DFT results

Task: estimate the HSE06 result for HgPb₂Sn₃Te₆ (space group C2/m, No. 12).
Answer: calculated band gap 0.00 eV

Task: estimate the vdW-DF3-opt1 result for palladium dioxide (PdO₂) (space group P3̄m1, No. 164) (remark: without LO-TO splitting).
Answer: top optical phonon 572 cm-1

Task: estimate the PBEsol result for BeZn₃Se₃Te (space group Pmm2, No. 25).
Answer: energy of formation -0.59 eV/atom

Q: What does AM05 give for Sc₃Zn₂Ge (space group P3̄m1, No. 164)?
A: The volume is 17.9 Å³/atom.

Task: estimate the HISS result for In3Al4P7 (space group R3m) (+2.4% uniaxial strain along [1-100]).
Answer: calculated smallest direct gap 2.857 eV

Q: What does PBEsol give for VSb2 (space group I4/mcm) (-3% biaxial strain in the (110) plane, other dimensions held)?
A: The density of states within about 0.2 eV of the Fermi level is 0.751 states/eV per atom, the energy relative to the unstrained cell is 32.86 meV/atom and the mean in-plane stress, positive in tension is -9.829 GPa.

Q: What does PBEsol give for ZnAl4Sb4S (space group R3m) (+1.12% shear strain between [0001] and [1-100])?
A: The lowest optical phonon at the zone centre (negative if imaginary) is 36.51 cm⁻¹.

Q: What does PET-OMAD-S (machine-learned potential) give for TaSiAs (space group P4/nmm, No. 129)?
A: The bulk modulus is 162 GPa.

Q: What does PET-MAD-S 1.6 (machine-learned potential) give for SrMgSi4 (space group P6/mmm)?
A: The energy of formation is -0.05 eV/atom.

Q: What does HSE06+BSE give for AlAsO4 (space group I-4) (+2% biaxial strain in the (001) plane)?
A: The binding energy of the lowest direct exciton is 1.912 eV, the energy of the lowest bright exciton is 5.440 eV and the refractive index at 589 nm with excitons is 1.581.
As measured, unstrained AlAsO4 (trigonal, P3121) has a refractive index of 1.596 (at 589.6 nm).

Task: estimate the r2SCAN result for DyAu₃Ga₂ (space group P6/mmm, No. 191).
Answer: largest spin moment on one atom 4.518 μB

Task: estimate the rVV10 result for HfW₃Se₇Te (space group P3m1, No. 156).
Answer: lowest optical phonon at the zone centre (negative if imaginary) 12.69 cm⁻¹

Q: What does rMGGAC give for Ba₂GaNbO₆ (space group Fm3̄m, No. 225) (remark: doubtful)?
A: The hole mass (harmonic mean over directions) is 1.313 m_e.

Task: estimate the PBEsol result for Mg₂SnGeN₄ (space group Pmn2₁, No. 31) (-0.5% axial strain in the [100] direction).
Answer: lowest optical phonon at the zone centre (negative if imaginary) 100.7 cm⁻¹, mean electronic relative permittivity 5.653 and long-wavelength refractive index (mean over directions) 2.378

Task: estimate the r2SCAN result for Cu₂InGaSe₂Te₂ (space group C2, No. 5) (under biaxial strain of +1.5% in the (001) plane).
Answer: volume 26.5 Å³/atom

Task: estimate the HSE06 result for LuHgOS (space group Cmme, No. 67).
Answer: energy of formation -1.74 eV/atom